Calculated properties

PET-OMat-S (machine-learned potential) predicts that SnSi7C2Ge6 (space group R3m) (+0.8% biaxial strain in the (0001) plane) has an average volume per atom of 19.9 Å3/atom.
r2SCAN gives InAlCu10 (space group P-62m) ((0001) plane strained biaxially by -1%) an average volume per atom of 12.3 Å3/atom.
HSE06 predicts that 2H-CuYO2 (space group P63/mmc) has an average volume per atom of 15.3 Å3/atom.
optB86b-vdW predicts that Pd7Hf (space group Fm-3m) (at 3 gigapascals) has an average volume per atom of 15.1 Å3/atom.
r2SCAN gives InGeTe2 (space group P4/mmm) an average volume per atom of 28.5 Å3/atom.
r2SCAN gives PtRu2W (space group Amm2) ((001) plane strained biaxially by -1%) an average volume per atom of 14.4 Å3/atom.
PET-OMat-S (machine-learned potential) gives Mg5HgSe4Te2 (space group P3m1) an average volume per atom of 29.9 Å3/atom.
LDA predicts that Zn4STe3 (space group P-43m) has an average volume per atom of 24.5 Å3/atom.